The (11-20) surface of SnAl2 (P6222) (11.2 Å film) was studied in PBEsol, where its mean distance to the nearest neighbour equals 2.839 Å, its distance between the film's outermost nuclei equals 10.51 Å and its shortest distance between two atoms equals 2.770 Å.
Within PBEsol, a HfZrCO(112̄0) slab (R3m) (4.9 Å thick film) is found to have a mean distance to the nearest neighbour of 2.203 Å, a distance between the film's outermost nuclei of 3.265 Å and a shortest distance between two atoms of 2.166 Å.